formula, symmetry, method, ΔH_f [eV per atom]
SrPd2Al, "Pmmn, no. 59", PET-OMat-S (machine-learned potential), -0.75
HfSi3C4, "P-4m2, no. 115", DFT (PBEsol), -0.09